{"formula": "Laves phase CsBi2", "case": "r2SCAN structure", "xc": "LAK", "remark": "without dispersion, so weakly bound layers or chains may lie too far apart", "G/A (ballistic) across (001) [×10¹⁵ S/m²]": 0.489, "G/A (ballistic) across (110) [×10¹⁵ S/m²]": 0.498, "G/A (ballistic) across (111) [×10¹⁵ S/m²]": 0.444}
{"formula": "one N atom on free-standing pristine graphene", "case": "at the transition state for passing through", "xc": "r2SCAN+rVV10", "remark": "bonds of the sheet break open", "highest harmonic wavenumber of the guest with the sheet frozen [1/cm]": 1698, "2nd highest harmonic vibrational frequency of the guest (sheet fixed) [1/cm]": 199, "harmonic wavenumber of the guest with the sheet held still (3rd highest mode, negative if imaginary) [cm-1]": -254}
{"formula": "CO2 adsorbed on Si(100)-(2×1), with one H on each dimer atom", "case": "coverage 0.85 per nm², intact", "xc": "r2SCAN+rVV10", "remark": "not checked against measurements; at best metastable, as a reacted form is lower in r2SCAN+rVV10", "electronic adsorption energy ΔE_ads, exothermic negative [eV]": -0.18}
{"formula": "In2O3 (Ia-3) with Ti on 3.12% of the In sites (9.5×10²⁰ cm⁻³)", "case": "periodic array of neutral dopants, site beside 6 O, at the undoped r2SCAN lattice, site symmetry 2, no spin-orbit coupling", "xc": "LAK on r2SCAN geometries", "remark": "the same calculation in HSE06 missed its lab check; another form is close in energy, and other methods may prefer it", "shift of the absorption onset to higher energy on filling the rigid bands of the undoped host with as many electrons [eV]": 1.184, "rigid-band electron optical effective mass of the undoped host at equal carrier density [m_e]": 0.392, "unscreened free-carrier plasma energy from rigid filling of the undoped host's conduction bands to the same electron concentration [eV]": 1.83}
{"formula": "IrFCl⁻(g) → IrCl(g) + F⁻(g)", "xc": "ωB97M-V//ωB97X-D3(BJ)", "remark": "not checked against measurements", "reaction energy for dissociation at 0 K [eV]": 4.06}
{"formula": "gas-phase dissociative electron attachment e⁻ + Te(OH)(OiPr) → Te(OiPr)⁻ + OH", "xc": "ωB97M-V//ωB97X-D3(BJ)", "remark": "not checked against measurements", "thermodynamic threshold (T = 0 K) [eV]": 0.95}
{"formula": "clean TiN(100) surface", "case": "Si atom (bonded to H and 3 C) of intact adsorbed SiHMe3, coverage 0.86 per nm²", "xc": "PBEsol ΔSCF on r2SCAN+rVV10 geometries", "remark": "not checked against measurements; the hole is probably overscreened in this small cell", "core-level Si 2p3/2 binding-energy shift (relative to Si bonded to H and 3 C in gaseous SiHMe3, after adding the adsorbate-free surface's work function) [eV]": -1.21}
{"formula": "free-standing (101) slab of tetragonal (P42/nmc) HfO2 with 8 cation layers", "case": "indexed on a 3.6 × 3.6 × 5.2 Å cell, in-plane lattice relaxed, with areas as cut, bare", "xc": "one-shot HSE06 on r2SCAN+rVV10 orbitals and geometries", "remark": "not checked against measurements; the film left that phase as it relaxed, and what it became depends on the search; the k-mesh can miss a band edge", "ionisation energy (mean of both faces) [eV]": 7.90, "depth of the conduction band minimum below the vacuum level, averaged over both faces [eV]": 1.91, "theoretical band gap (counting any surface states) [eV]": 5.99}